Q: What does r2SCAN ΔSCF on r2SCAN+rVV10 geometries give for a Co atom (in C6H5CoO; bonded to 6 C, and to 3 Cu of the surface) of the adsorbed product of the step CoCp(CO)2 → Co(C5H5)(CO)* + CO* on uncovered (111) face of copper (coverage 1.14 per nm²) (remark: not checked against measurements; not fully relaxed in its magnetic state; the product may have lower forms; less sure for a transition metal in a compound)?
A: The core-level Co 2p3/2 binding-energy shift (relative to Co bonded to 7 C in gaseous CoCp(CO)2, after adding the adsorbate-free surface's work function) is -3.09 eV, the initial-state part of the Co 2p3/2 shift (relative to Co bonded to 7 C in gaseous CoCp(CO)2, after adding the adsorbate-free surface's work function) is 0.20 eV and the final-state (screening) part of the Co 2p3/2 shift (relative to Co bonded to 7 C in gaseous CoCp(CO)2, after adding the adsorbate-free surface's work function) is -3.29 eV.